DFT (PBE) predicts that the (001) surface of ReSTe [F-43m] (10.2 Å film) has an average nearest-neighbour interatomic distance of 2.477 Å, a film thickness measured between the outermost atomic centers of 8.259 Å and a separation of the closest pair of atoms of 2.286 Å.

DFT-LDA gives AlCdCuMn(110) [P4mm, #99] (8.0 Å film) a DOS within ~0.2 eV of E_F of 0.573 states/eV per atom, a spin polarization near the Fermi level of -33.11 % and a maximum atom-resolved spin moment of 3.667 Bohr magnetons.